crystal; space group; theory; result
tetragonal BaRhSbF; P4/nmm, No. 129; r²SCAN; mean atomic volume 23.0 Å³ per atom
tetragonal Cr2SnO6; P4_2/mnm, No. 136; r²SCAN; "volumetric mass density 5.71 g/cm^3; energy relative to competing phases 74 meV/atom; cohesive energy (E_coh) 5.04 eV per atom; DOS at E_F 0.10 per eV per atom"